At the HSE06 level, Hf5W intermetallic (P4/mmm) shows a heat of formation of 0.20 eV per atom.